When Pd6SnBi2 in Pnma, #62 (wavelength: 633, thickness: 10) is calculated with r2SCAN+rVV10, the CIELAB b* is 5, the chroma C* is 5, the solar-weighted absorptance of a planar surface is 37 %, the visible light transmittance of a film 10 nm thick is 26 %, the width of the hyperbolic energy window is 0.00 eV and the reflectivity difference ΔR between polarisations at λ = 633 nm is 2 points.
We ran r²SCAN on the (121) face of orthorhombic lanthanum gallium oxide and found that its surface formation energy is 1.24 J m⁻².
When Ag2Zn3 in C2/m, #12 is calculated with r2SCAN+rVV10, the plasma frequency along the a axis is 7.90 eV, the ħω_p,b is 8.37 eV, the c-axis plasma frequency is 7.66 eV and the largest principal value of the plasma frequency tensor is 8.37 eV.
When HgCd2Se3 in Cc, #9 is calculated with r2SCAN+rVV10, the density ρ is 6.41 g cm⁻³, the formation energy with respect to competing phases is 12 meV/atom and the E_coh per atom is 2.47 eV per atom.
We ran r2SCAN+rVV10 on Ba2GeTe2S2 in P21/m, #11 and found that its cell volume per atom is 31.8 A^3/atom.
When CaCu9Ga4 in I4/mcm, #140 is calculated with Meep, on r2SCAN, the polarization extinction ratio (PER) of the wire grid at 193 nm is 11.9 dB and the transmission of the wire grid at 193 nm is 25 %.
We ran r²SCAN on Hf5Al3C in P63/mcm and found that its K_0 is 125 GPa.
When germanium disulphide in P42/nmc, #137 is calculated with r2SCAN+rVV10, the density ρ is 3.42 g cm⁻³, the formation energy with respect to competing phases is 26 meV/atom and the E_coh per atom is 3.78 eV per atom. When GeS2 (phase not stated) is measured, the density is 2.94 g/cm³ (287 K) and the cohesive energy is 3.63 eV per atom (heats of formation).
When Y12Cu5In in Immm, #71 is calculated with revTPSS, the computed band gap E_g is 0.00 eV.
We ran r2SCAN+rVV10 on Cs2Pd3Se4 in Fmmm, #69 and found that its K_0 is 26 GPa.
We ran r²SCAN on MgIr3 in Imm2, #44 and found that its net spin moment is 0.00 μB per atom.
We ran r²SCAN on Ti6Ge3As2 in Ibam, #72 and found that its G-modulus is 88 GPa and its Young's modulus of elasticity is 219 GPa.
We ran r²SCAN on Zr3Ga3C in Fd-3m and found that its K_0 is 131 GPa.
We ran r2SCAN+U on Fe3V(PO4)4 in Pm, #6 and found that its maximum local magnetic moment is 3.97 Bohr magnetons, its saturation magnetisation μ_0M_s is 0.00 T and its FM stabilisation energy against the most favourable competing order is -46 meV per magnetic atom.
We ran a photodiode's simulation (drift-diffusion, with G0W0's gap, HSE06's carriers and r2SCAN+rVV10's spectrum) on Ag2In2TeS3 in C2, #5 (wavelength: 940, thickness: 600, diameter: 5, bias: 1.2, gap: G0W0, bands: hse06) (remark: for evenly absorbed light, since the calculation absorbs none) and found that its PD bandwidth is 12.25 GHz and its saturation photocurrent density is 3100.9 A/cm².
We ran r2SCAN+U on CdCoP2O7 in C2 and found that its G-modulus is 50 GPa and its Young's modulus of elasticity is 133 GPa.
When Mg2CoV2O8 in Cmce, #64 is calculated with r2SCAN+U (remark: without scattering by spins), the BTE-calculated LTC along the a axis at 300 K using r2SCAN+U is 8.29 W m-1 K-1, the lattice thermal conductivity along the b axis at 300 K (BTE, r2SCAN+U) is 7.16 W m-1 K-1, the phonon thermal conductivity in the c direction at 300 K from the BTE with r2SCAN+U force constants is 8.39 W m-1 K-1, the maximum directional κ_L at 300 K from the r2SCAN+U phonon Boltzmann transport equation is 8.39 W m-1 K-1 and the average lattice thermal conductivity of the isotopically pure crystal at 300 K (BTE, r2SCAN+U) is 7.97 W m-1 K-1.
We ran r2SCAN, of the electrons alone, at long wavelengths on monoclinic dibarium titanate and found that its n_max − n_min is 0.049 and its index of refraction is 1.908. In the lab, Ba2TiO4 (P21/c) shows a refractive index of 1.891 (at 589 nm, least principal value).
We ran r2SCAN+rVV10 on the (101) face of K2SnSe3 in P-1, #2 and found that its surface formation energy is 0.22 J m⁻².
When the (001) face of PbDy2O2 in I4/mmm, #139 is calculated with r²SCAN, the surface formation energy is 1.20 J m⁻².
We ran r²SCAN on Sr5Al6 in C2/m, #12 and found that its computed band gap E_g is 0.00 eV.
When the (10-1) face of Y2FeCrO6 in P21/c, #14 is calculated with r²SCAN, the surface formation energy is 1.59 J m⁻².
We ran r2SCAN+U on LiNiNbO4 in P4122, #91 (temperature: 300) and found that its relative weight of four-phonon processes in the scattering of heat-conducting phonons at 300 K (r2SCAN+U Boltzmann transport) is 7.1 %, its Λ_50 (r2SCAN+U phonon BTE, 300 K) is 62.3 nm and its Δκ_lat/κ_lat on full isotopic enrichment of every element (r2SCAN+U, 300 K) is 0.55 %.
When GaTiTaO6 in Pna21, #33 is calculated with r²SCAN, the K_0 is 217 GPa.
When MgGa2GeN4 in I-42m is calculated with r²SCAN, the G-modulus is 101 GPa and the Young's modulus of elasticity is 254 GPa.
We ran GGA-PBEsol on SrNiSi3 in I4mm, #107 and found that its net spin moment is 0.00 μB per atom.
When GdNiSb in F-43m is calculated with r²SCAN, the E_form is -0.94 eV per atom.
We ran r²SCAN on Zr2SiN in P63/mmc, #194 and found that its r2SCAN Fermi-surface spread of the superconducting gap Δ_k, including any spin-orbit correction is 58 %, its r2SCAN London penetration depth λ_L in the clean limit, including any SOC correction is 47 nm, its intrinsic coherence length ξ_0 (r²SCAN, SOC-corrected where applicable) is 82 nm, its product λ⟨ω²⟩ of EPC constant and mean square phonon frequency in r2SCAN, with any SOC correction is 570 meV² and its Allen-Dynes logarithmic average frequency ω_ln (r2SCAN, any SOC correction included) is 18.2 meV.
We ran r2SCAN, for the best-conducting or the mean polarisation on ZrMn6GaSn5 in P-6m2, #187 (remark: above a zero of ε1 at 0.32 eV that is too damped to count) and found that its lowest plasmon energy (best-conducting or mean polarization) is 15.37 eV.
We ran r²SCAN on silver gallium ditelluride in I-42d, #122 and found that its r2SCAN electronic dielectric constant is 9.99. In experiments on it, the electronic permittivity is 11.86 (chalcopyrite, in the basal plane).
We ran r²SCAN on Sr2La2Cr3MoO12 in C2/m, #12 (remark: the magnetic order is undecided) and found that its maximum local magnetic moment is 2.30 Bohr magnetons, its saturation magnetisation μ_0M_s is 0.10 T and its FM stabilisation energy against the most favourable competing order is -70 meV per magnetic atom.
When Nb3Ge2 in P4/mbm, #127 is calculated with GGA-PBEsol, the electron-phonon resistivity at 300 K along the direction of highest conductivity is 46.01 μΩ·cm, the ratio of the resistivity along the least conductive direction to that along the most conductive is 2.17, the phonon contribution to the electrical resistivity at 77 K (Ziman formula) is 8.84 μΩ·cm, the temperature coefficient of the phonon-limited resistivity at 300 K is 0.362 % per K, the electron momentum relaxation time at 300 K (Drude model) is 5.9 fs and the unscreened plasma energy ħω_p calculated with the PBEsol functional is 3.84 eV.